| Formula | Space group | System | Method | Remark | Result |
|---|---|---|---|---|---|
| Cs1 Hg2 | Imma | r2SCAN-relaxed structure, a < b < c | HSE06 hybrid DFT | - | ballistic conductance per area (across the (001) plane) 0.224 ×10¹⁵ S/m²; ballistic conductance per area (across the (100) plane) 0.291 ×10¹⁵ S/m²; ballistic conductance per area (across the (010) plane) 0.241 ×10¹⁵ S/m²; ballistic conductance per area (across the (110) plane) 0.277 ×10¹⁵ S/m²; ballistic conductance per area (across the (101) plane) 0.262 ×10¹⁵ S/m²; ballistic conductance per area (across the (011) plane) 0.232 ×10¹⁵ S/m² |
| Al2 Pt3 Sr1 | P6/mmm | - | DFT (PBEsol) | not checked against measurements; the lattice has imaginary phonons at 295 K in one or more functionals | ballistic conductance per area (across the (0001) plane) 0.751 ×10¹⁵ S/m²; ballistic conductance per area (across the (10-10) plane) 0.268 ×10¹⁵ S/m²; ballistic conductance per area (across the (11-20) plane) 0.282 ×10¹⁵ S/m²; ballistic conductance per area (across the (10-11) plane) 0.635 ×10¹⁵ S/m²; ballistic conductance per area (mean over all planes) 0.482 ×10¹⁵ S/m² |
| Li2PdIn | F-43m | - | DFT (PBEsol) | not checked against measurements | ballistic conductance per area (across the (001) plane) 0.863 ×10¹⁵ S/m²; ballistic conductance per area (across the (110) plane) 0.822 ×10¹⁵ S/m²; ballistic conductance per area (across the (111) plane) 0.843 ×10¹⁵ S/m²; ballistic conductance per area (mean over all planes) 0.842 ×10¹⁵ S/m² |
| ScPdGe | P-62m | r2SCAN structure | DFT (PBEsol) | - | ballistic conductance per area (across the (0001) plane) 0.591 ×10¹⁵ S/m²; ballistic conductance per area (across the (10-10) plane) 0.415 ×10¹⁵ S/m²; ballistic conductance per area (across the (11-20) plane) 0.417 ×10¹⁵ S/m²; ballistic conductance per area (across the (10-11) plane) 0.586 ×10¹⁵ S/m² |
| Cu1 Mg1 Sn1 | F-43m | - | r2SCAN + spin-orbit coupling | not checked against measurements | ballistic conductance per area (across the (001) plane) 0.686 ×10¹⁵ S/m²; ballistic conductance per area (across the (110) plane) 0.676 ×10¹⁵ S/m²; ballistic conductance per area (across the (111) plane) 0.704 ×10¹⁵ S/m²; ballistic conductance per area (mean over all planes) 0.689 ×10¹⁵ S/m² |
| Ge1 Ni2 Sr1 | P6_3/mmc | geometry optimized at the r²SCAN level | r2SCAN + spin-orbit coupling | - | ballistic conductance per area (across the (0001) plane) 0.189 ×10¹⁵ S/m²; ballistic conductance per area (across the (10-10) plane) 0.862 ×10¹⁵ S/m²; ballistic conductance per area (across the (11-20) plane) 0.849 ×10¹⁵ S/m²; ballistic conductance per area (across the (10-11) plane) 0.818 ×10¹⁵ S/m² |
| L21 Ni2HfAl | - | geometry optimized at the r²SCAN level | r2SCAN meta-GGA | - | ballistic conductance per area (across the (001) plane) 0.693 ×10¹⁵ S/m²; ballistic conductance per area (across the (110) plane) 0.792 ×10¹⁵ S/m²; ballistic conductance per area (across the (111) plane) 0.856 ×10¹⁵ S/m² |
| Mg1 Zr2 | R-3m | geometry optimized at the r²SCAN level | DFT (PBEsol) | - | ballistic conductance per area (across the (0001) plane) 0.217 ×10¹⁵ S/m²; ballistic conductance per area (across the (10-10) plane) 0.465 ×10¹⁵ S/m²; ballistic conductance per area (across the (11-20) plane) 0.476 ×10¹⁵ S/m²; ballistic conductance per area (across the (10-11) plane) 0.462 ×10¹⁵ S/m² |
| ZrP2 (zirconium diphosphide) | Pnma | relaxed using the r2SCAN functional, b the shortest axis and c the longest | r2SCAN meta-GGA | - | ballistic conductance per area (across the (001) plane) 0.0874 ×10¹⁵ S/m²; ballistic conductance per area (across the (100) plane) 0.171 ×10¹⁵ S/m²; ballistic conductance per area (across the (010) plane) 0.141 ×10¹⁵ S/m²; ballistic conductance per area (across the (110) plane) 0.152 ×10¹⁵ S/m²; ballistic conductance per area (across the (101) plane) 0.151 ×10¹⁵ S/m²; ballistic conductance per area (across the (011) plane) 0.138 ×10¹⁵ S/m² |
| Hf1 Rh1 | Pm-3m | geometry optimized at the r²SCAN level | DFT (PBEsol) | the lattice has imaginary phonons at 295 K in one or more functionals | ballistic conductance per area (across the (001) plane) 1.13 ×10¹⁵ S/m²; ballistic conductance per area (across the (110) plane) 1.22 ×10¹⁵ S/m²; ballistic conductance per area (across the (111) plane) 1.26 ×10¹⁵ S/m² |
| LaRh3Si2 | P6/mmm | - | DFT (PBEsol) | not checked against measurements; the lattice has imaginary phonons at 295 K in one or more functionals | ballistic conductance per area (across the (0001) plane) 0.723 ×10¹⁵ S/m²; ballistic conductance per area (across the (10-10) plane) 0.248 ×10¹⁵ S/m²; ballistic conductance per area (across the (11-20) plane) 0.249 ×10¹⁵ S/m²; ballistic conductance per area (across the (10-11) plane) 0.612 ×10¹⁵ S/m²; ballistic conductance per area (mean over all planes) 0.452 ×10¹⁵ S/m² |
| Hf5 Sn4 | P6_3/mcm | geometry optimized at the r²SCAN level | HSE06 hybrid DFT | - | ballistic conductance per area (across the (0001) plane) 0.427 ×10¹⁵ S/m²; ballistic conductance per area (across the (10-10) plane) 0.266 ×10¹⁵ S/m²; ballistic conductance per area (across the (11-20) plane) 0.270 ×10¹⁵ S/m²; ballistic conductance per area (across the (10-11) plane) 0.384 ×10¹⁵ S/m² |
| Ca5 Ir1 | Pnma | r2SCAN-relaxed structure, c < a < b | DFT (PBEsol) | - | ballistic conductance per area (across the (001) plane) 0.250 ×10¹⁵ S/m²; ballistic conductance per area (across the (100) plane) 0.241 ×10¹⁵ S/m²; ballistic conductance per area (across the (010) plane) 0.235 ×10¹⁵ S/m²; ballistic conductance per area (across the (110) plane) 0.239 ×10¹⁵ S/m²; ballistic conductance per area (across the (101) plane) 0.236 ×10¹⁵ S/m²; ballistic conductance per area (across the (011) plane) 0.250 ×10¹⁵ S/m² |
| Al1 Au1 Y1 | Pnma | relaxed using the r2SCAN functional, b the shortest axis and c the longest | HSE06 hybrid DFT | - | ballistic conductance per area (across the (111) plane) 0.472 ×10¹⁵ S/m² |
| In1 Lu1 Pt1 | P-62m | geometry optimized at the r²SCAN level | r2SCAN + spin-orbit coupling | - | ballistic conductance per area (across the (0001) plane) 0.553 ×10¹⁵ S/m²; ballistic conductance per area (across the (10-10) plane) 0.304 ×10¹⁵ S/m²; ballistic conductance per area (across the (11-20) plane) 0.310 ×10¹⁵ S/m²; ballistic conductance per area (across the (10-11) plane) 0.538 ×10¹⁵ S/m² |
| Sr2Rh5B4 | Fmmm | r2SCAN structure, axes a < b < c | r2SCAN + spin-orbit coupling | - | ballistic conductance per area (across the (001) plane) 0.367 ×10¹⁵ S/m²; ballistic conductance per area (across the (100) plane) 0.401 ×10¹⁵ S/m²; ballistic conductance per area (across the (010) plane) 0.350 ×10¹⁵ S/m²; ballistic conductance per area (across the (110) plane) 0.398 ×10¹⁵ S/m²; ballistic conductance per area (across the (101) plane) 0.393 ×10¹⁵ S/m²; ballistic conductance per area (across the (011) plane) 0.381 ×10¹⁵ S/m² |
| β-PdBi | - | relaxed using the r2SCAN functional, b the shortest axis and c the longest | LAK | - | ballistic conductance per area (across the (111) plane) 0.519 ×10¹⁵ S/m² |
| ZrCuSiAs | P4/nmm | r2SCAN structure | DFT (PBEsol) | - | ballistic conductance per area (across the (001) plane) 0.155 ×10¹⁵ S/m²; ballistic conductance per area (across the (100) plane) 0.296 ×10¹⁵ S/m²; ballistic conductance per area (across the (110) plane) 0.260 ×10¹⁵ S/m²; ballistic conductance per area (across the (101) plane) 0.284 ×10¹⁵ S/m²; ballistic conductance per area (across the (111) plane) 0.255 ×10¹⁵ S/m² |
| Ba1 Ni1 Sn3 | I4mm | geometry optimized at the r²SCAN level | LAK | - | ballistic conductance per area (across the (001) plane) 0.283 ×10¹⁵ S/m²; ballistic conductance per area (across the (100) plane) 0.398 ×10¹⁵ S/m²; ballistic conductance per area (across the (110) plane) 0.393 ×10¹⁵ S/m²; ballistic conductance per area (across the (101) plane) 0.394 ×10¹⁵ S/m²; ballistic conductance per area (across the (111) plane) 0.393 ×10¹⁵ S/m² |
| L12 NbZn3 | - | geometry optimized at the r²SCAN level | r2SCAN meta-GGA | - | ballistic conductance per area (across the (001) plane) 0.491 ×10¹⁵ S/m²; ballistic conductance per area (across the (110) plane) 0.504 ×10¹⁵ S/m²; ballistic conductance per area (across the (111) plane) 0.479 ×10¹⁵ S/m² |
| Rh2As | Fm-3m | - | TASK | not checked against measurements | ballistic conductance per area (across the (001) plane) 0.749 ×10¹⁵ S/m²; ballistic conductance per area (across the (110) plane) 0.711 ×10¹⁵ S/m²; ballistic conductance per area (across the (111) plane) 0.723 ×10¹⁵ S/m²; ballistic conductance per area (mean over all planes) 0.725 ×10¹⁵ S/m² |
| Mg1 Sr1 | Pm-3m | geometry optimized at the r²SCAN level | r2SCAN + spin-orbit coupling | - | ballistic conductance per area (across the (001) plane) 0.470 ×10¹⁵ S/m²; ballistic conductance per area (across the (110) plane) 0.535 ×10¹⁵ S/m²; ballistic conductance per area (across the (111) plane) 0.567 ×10¹⁵ S/m² |
| orthorhombic molybdenum nickel boride | - | r2SCAN-relaxed structure, a < b < c | DFT (PBEsol) | - | ballistic conductance per area (across the (111) plane) 0.448 ×10¹⁵ S/m² |
| Ti2Ni-type Hf2Co | - | geometry optimized at the r²SCAN level | HSE06 hybrid DFT | - | ballistic conductance per area (across the (001) plane) 0.297 ×10¹⁵ S/m²; ballistic conductance per area (across the (110) plane) 0.337 ×10¹⁵ S/m²; ballistic conductance per area (across the (111) plane) 0.359 ×10¹⁵ S/m² |